cubic SrCl2, ε_[110] = -1.6%, uniaxial by G0W0+BSE → binding energy Eb of the lowest-energy direct exciton 0.761 eV, refractive index n at 589 nm with electron-hole interaction 1.778; vs measured: unstrained SrCl2 (Fm-3m): refractive index = 1.65 (at 589 nm)
rhombohedral Zr4Pt3NiGe4 (R3m) by PBEsol → C13 103.7 GPa, C33 262.7 GPa, C44 64.27 GPa, ν_VRH 0.310, aggregate compressional wave velocity VP 5.042 km/s, transverse wave speed cT in a polycrystalline solid 2.644 km/s
trigonal In2Al4P3As3 (P3m1), -2% biaxial strain parallel to (0001) by PBE0 → computed bandgap 1.9 eV
monoclinic AuGeTe4 (C2/m), -2.4% biaxial strain parallel to (010) by rev-vdW-DF2 → V/N 27 Å^3/atom